Na₈TiAs₄ (space group Fd3̄m, cubic) | r²SCAN | K0: 28 GPa
normal spinel Mg₂SnO₄ | r²SCAN | K0: 158 GPa
ordered ZrSe₀.₇₅S₁.₂₅ (space group R3m, rhombohedral) | r2SCAN+rVV10 | K0: 45 GPa
Zr9Au4C6 (space group R-3m) | r²SCAN | K0: 168 GPa
CaMnAlO₄ (space group Pnma, orthorhombic) | r2SCAN+U | K0: 174 GPa
Mg₂ZrO₄ (space group P4₁22, tetragonal) | r²SCAN | K0: 144 GPa
Zr₃C₂Po (space group P6₃/mmc, hexagonal) | r²SCAN | K0: 152 GPa
Hf₃GeO₈ (space group P1̄, triclinic) | r²SCAN | K0: 195 GPa
TaSe (space group R3̄m, rhombohedral) | r2SCAN+D4 | K0: 53 GPa
Au₂Al₃Pb (space group P4/nmm, tetragonal) | r²SCAN | K0: 88 GPa
SnTe3 (space group P4/mmm) | r2SCAN+rVV10 | K0: 50 GPa
TaNi5Be2 (space group P4/nmm) | r²SCAN | K0: 222 GPa